α-cristobalite SiO2(101) with 4.9 NH2 per nm², reaction N-H* + MgCp2 → N-Mg(C5H5)* + CpH (first ligand exchange), 1.63 nm² cell; RPBE//r2SCAN+rVV10 (remark: not checked against measurements; the surface is metastable, as it has a lower form); reaction energy (from the separated reactants to the separated products): 0.17 eV; reaction energy (from the separated reactants to the adsorbed products, before desorption): 0.79 eV; desorption energy of the gaseous product: -0.62 eV
AlI₃* dissociating to AlI₂* + I* on Al/Cu-terminated η2-CuAl(001) (b < c < a); r2SCAN+rVV10//rev-vdW-DF2 (remark: this method puts whole depositions too far uphill); reaction energy (each species adsorbed separately): -0.01 eV
AlN(0001) with H background coverage around the reaction site, reaction GaCl3(g) + NH2* → NH(GaCl2)* + HCl(g) (exchange with a surface group; the two bonds swap partners) at a surface Al atom, H coverage of 3/4 monolayer, adjacent Al-H group, surface supercell of 1.00 nm²; r2SCAN+rVV10 (remark: not checked against measurements; the surface rearranged as it relaxed); reaction energy (from the separated reactants to the separated products): -0.65 eV
reaction RuO(cymene)* → RuO* + cymene* on Ru(10-11), cymene: p-cymene; RPBE//rev-vdW-DF2 (remark: this method puts whole depositions too far uphill; an adsorbate's ring lies on the surface, and has nearly left its metal); reaction energy (each species adsorbed separately): -0.46 eV
CH₂C(OH)CHCO* dissociation to CH₂C(O)CHCO* + H* at the (100) surface of rhodium; rev-vdW-DF2 (remark: not checked against measurements); reaction energy (each species adsorbed separately): -0.58 eV
AlOF in amorphous form, ligand transfer F* + HCOOH → HCOO* + HF, which hands HCOO to a top Al atom (originally bonded to 4 F and 2 O), 1.39 nm² supercell; HSE06-D3(BJ)//r2SCAN+rVV10 (remark: not checked against measurements; one site of one small amorphous model; other bonds change too; the product has a lower form; the starting site has a lower form); reaction energy (from the separated reactants to the separated products): 1.40 eV; desorption energy of the gaseous product: 1.72 eV
the reaction SiF* + H* → HF* + Si* on Si-terminated ZrSi2(021) (axes c < a < b); rev-vdW-DF2 (remark: not checked against measurements); reaction energy (each species adsorbed separately): 1.63 eV
4H-SiC(0001), with one H on each top Si atom, etch step (*C)3SiH + Cl(g) → (*C)3Si• + HCl(g) (Cl• taking H), 0.98 nm² cell; rev-vdW-DF2//r2SCAN+rVV10 (remark: not checked against measurements; on the hexagonally stacked one of this polytype's two terraces; without the halogen atom's spin-orbit coupling); reaction energy (from the separated reactants to the separated products): -0.69 eV
H-containing amorphous SiOCN (11 at.% H, simulated as Si₄₀O₄₀N₁₈C₁₀H₁₄), reaction Si-C + H2S → Si-SH + H-C of one molecule with one Si-C bond, local environment of one typical 1.86 Å bond: 2 O, 1 N and 1 C around the attacked Si, 2 H and 2 Si around the departing C, with angles of 109°, 110° and 112° to the bond at the latter; r2SCAN+rVV10 (remark: this method missed its lab check on reaction energies; the glass is a bond-switching model); reaction energy (from the free gas and the empty glass, negative if favourable): 0.04 eV
H elimination from adsorbed SiH₄ to adsorbed SiH₃ on Si-terminated PtSi(011) (lattice axes b < a < c) carrying 15.8 preadsorbed Si/nm², supercell area of 1.58 nm²; r2SCAN+rVV10//rev-vdW-DF2 (remark: not checked against measurements; the surface itself rearranges; the layer rearranges into a lower form than its reference; an adsorbed state may be short-lived; the search may have missed a lower arrangement of the layer); reaction energy (each species adsorbed separately): -1.22 eV
splitting of Ni(PF₃)₄* into Ni(PF₃)₃* and PF₃* on the (010) face of NiSi terminated by nickel and silicon (b the shortest axis, c the longest); RPBE//rev-vdW-DF2 (remark: this method puts whole depositions too far uphill; the surface itself rearranges; may include a sideways shift of the top layer, which this method favours); reaction energy (each species adsorbed separately): -0.76 eV
bare In0.5Ga0.5As(110), etch step (*AsH)(*Br)2GaBr → the surface without it + GaBr3(g) (GaBr3 leaving; once the site has reacted with 3 HBr), 1.46 nm² cell; rev-vdW-DF2//r2SCAN+rVV10 (remark: not checked against measurements; the alloy is an ordered stand-in); reaction energy (to the separated products): 1.42 eV
amorphous InGaZnO₄ network, reaction Zn-O + H2 → Zn-H + H-O of one molecule with one Zn-O bond, site: one bond selected for low TS energy, length: 2.05 Å, attacked Zn neighbours: 4 O, leaving O neighbours: 2 Ga + 2 Zn, angles to the bond at O: 99°, 113°, 126°; r2SCAN+rVV10 (remark: this method missed its lab check on reaction energies; a learned potential made the glass; other bonds change too; the search is unsure in glasses with a metal; reducing the cations instead may be far more favourable); reaction energy (from the free gas and the empty glass, negative if favourable): 0.54 eV
amorphous ZrSiO4, reaction Zr-O + NH3 → Zr-NH2 + H-O of one molecule with one Zr-O bond, at one 2.24 Å bond picked as typical, with the attacked Zr bonded to 6 O, and the leaving O to 1 Si and 2 Zr at angles of 106° and 129° to the bond; PBE0-D3(BJ) on r2SCAN+rVV10 geometries (remark: the same calculation in r2SCAN+rVV10 missed its lab check on reaction energies; a learned potential made the glass; other bonds change too; the search is unsure in glasses with a metal; the attacked bond doesn't fully break); reaction energy (from the free gas and the empty glass, negative if favourable): 1.16 eV
CH₃OH* → CH₃O* + H* on Mo(321) precovered with 7.2 Cl/nm², supercell area of 1.11 nm²; rev-vdW-DF2 (remark: not checked against measurements); reaction energy (each species adsorbed separately): -1.22 eV
methylated silica glass (SiCOH) with three Si atoms per methyl group (simulation cell Si₃₀C₁₀O₅₅H₃₀), reaction Si-O + CH3OH → Si-OCH3 + H-O of one molecule with one Si-O bond, lowest obtained in a survey of bonds of the same type; r2SCAN on r2SCAN+rVV10 geometries (remark: the same calculation in r2SCAN+rVV10 missed its lab check on reaction energies; the glass is a bond-switching model); reaction energy (from the free gas and the empty glass, negative if favourable): -0.55 eV
amorphous La2Si2O7, reaction Si-O + HF → Si-F + H-O of one molecule with one Si-O bond, at one 1.61 Å bond picked as typical, with the attacked Si bonded to 4 O, and the leaving O to 1 Si and 3 La at angles of 94°, 96° and 145° to the bond; r2SCAN on r2SCAN+rVV10 geometries (remark: the same calculation in r2SCAN+rVV10 missed its lab check on reaction energies; a learned potential made the glass; other bonds change too; the search is unsure in glasses with a metal; the attacked bond doesn't fully break); reaction energy (from the free gas and the empty glass, negative if favourable): 0.65 eV
SiH₂Cl₂* → SiHCl₂* + H* step on Si-terminated CoSi₂(111) at an N,N'-diisopropylacetamidinate (iPr-amd) precoverage of 1.3 nm⁻², 1.49 nm² cell, iPr-amd: N,N'-diisopropylacetamidinate; optB88-vdW//rev-vdW-DF2 (remark: not checked against measurements); reaction energy (each species adsorbed separately): -0.91 eV
the reaction SiH2I2* → SiH2I* + I* on Si-terminated Mo5Si3(110); rev-vdW-DF2 (remark: not checked against measurements); reaction energy (each species adsorbed separately): -0.87 eV
HfNF₃* dissociation to HfF₃* and N* on HfN(100) with mixed Hf/N termination; RPBE//rev-vdW-DF2 (remark: this method puts whole depositions too far uphill); reaction energy (each species adsorbed separately): 2.42 eV
reaction HBr* → Br* + H* on Sc/Si-terminated ScSi(010) (axes c < a < b); r2SCAN+rVV10//rev-vdW-DF2 (remark: not checked against measurements); reaction energy (each species adsorbed separately): -2.81 eV
dissociation of adsorbed SiH₃Cl into adsorbed SiH₂Cl and H on the I-covered, Si-terminated Mo₃Si(110) surface (5.9 I nm⁻²), supercell area of 1.35 nm²; RPBE//rev-vdW-DF2 (remark: not checked against measurements); reaction energy (each species adsorbed separately): 1.38 eV
the reaction CH2C(O)O* → CHC(O)O* + H* on Pt(111); rev-vdW-DF2 (remark: not checked against measurements); reaction energy (each species adsorbed separately): -0.05 eV
clean Y₂O₃(111), bixbyite (D5_3) structure, ligand transfer O* + Hacnac → O-H* + acnac* (acnac = 4-iminopent-2-en-2-olate), which hands acnac to a top Y atom (originally bonded to 5 O), 1.94 nm² supercell; rev-vdW-DF2//r2SCAN+rVV10 (remark: not checked against measurements; the ligand ends on another atom); reaction energy (from the separated reactants to the product): -2.17 eV
N(CH₃)₂ transfer from adsorbed Al(CH₂CHCH₂)(N(CH₃)₂) to the Al-terminated Ni₂Al₃(101̄1) surface (leaving adsorbed Al(CH₂CHCH₂)); rev-vdW-DF2 (remark: this method puts whole depositions too far uphill); reaction energy (each species adsorbed separately): 0.23 eV
amorphous Nb₂O₅ network, reaction Nb-O + HBr → Nb-Br + H-O of one molecule with one Nb-O bond, site selected as typical, Nb–O distance 1.94 Å, first shell of 7 O for the attacked Nb and 2 Nb for the leaving O, Nb–O–Nb = 166°; rev-vdW-DF2 on r2SCAN+rVV10 geometries (remark: the same calculation in r2SCAN+rVV10 missed its lab check on reaction energies; a learned potential made the glass; other bonds change too; the search is unsure in glasses with a metal; the attacked bond doesn't fully break); reaction energy (from the free gas and the empty glass, negative if favourable): 0.20 eV
amorphous GeO₂ network, reaction Ge-O + HBr → Ge-Br + H-O of one molecule with one Ge-O bond, one site chosen for a low-lying TS, d(Ge–O) = 1.75 Å, ∠Ge–O–Ge = 127°, 4 O on the attacked Ge, 2 Ge on the leaving O; PBE0-D3(BJ) on r2SCAN+rVV10 geometries (remark: the same calculation in r2SCAN+rVV10 missed its lab check on reaction energies; a learned potential made the glass); reaction energy (from the free gas and the empty glass, negative if favourable): -0.84 eV
hydrogenated amorphous silicon carbide (SiC:H) with 42% H (modelled as Si40C44H60), reaction Si-CH3 + HBr → Si-Br + CH4 of one molecule with one Si-CH3 bond, at one 1.87 Å bond picked for a low transition state, with the attacked Si bonded to 1 H and 3 C, and the leaving C to 3 H and 1 Si at angles of 107°, 112° and 114° to the bond; r2SCAN+rVV10 (remark: this method missed its lab check on reaction energies; the glass is a bond-switching model); reaction energy (from the free gas and the empty glass, with the by-product removed to the gas, negative if favourable): -1.24 eV
rutile-structured SnO₂ (110) surface without adsorbates, etch step *SnBr + HBr(g) → *SnBr-Br + H (on 1 O) (HBr splitting its H-Br bond; once the site has reacted with 1 HBr), cell area 1.29 nm²; RPBE//r2SCAN+rVV10 (remark: not checked against measurements; other bonds change too; sensitive to the slab's thickness; the product isn't quite the equation's); reaction energy (from the separated reactants to the product): 0.30 eV
amorphous ZnSnO3, reaction Sn-O + H2O → Sn-OH + H-O of one molecule with one Sn-O bond, at one 2.15 Å bond picked for a low transition state, with the attacked Sn bonded to 6 O, and the leaving O to 2 Sn and 1 Zn at angles of 102° and 103° to the bond; PBE0-D3(BJ) on r2SCAN+rVV10 geometries (remark: the same calculation in r2SCAN+rVV10 missed its lab check on reaction energies; a learned potential made the glass; other bonds change too; the search is unsure in glasses with a metal; the attacked bond doesn't fully break); reaction energy (from the free gas and the empty glass, negative if favourable): -0.09 eV
the reaction CF3CCHC(CF2)O* → CF2CCHC(CF2)O* + F* on Al/Cu-terminated θ-CuAl2(101); r2SCAN+rVV10//rev-vdW-DF2 (remark: not checked against measurements); reaction energy (each species adsorbed separately): -1.23 eV
bare (111)-oriented bixbyite In₂O₃ surface, etch step *OH + *OH → *O + H2O(g) (H2O forming from OH and a neighbouring OH; once the site has reacted with 2 HCl), cell area 1.78 nm²; r2SCAN+rVV10 (remark: not checked against measurements; other bonds change too; the initial surface may have a lower form); reaction energy (to the separated products, at the best site found): 2.24 eV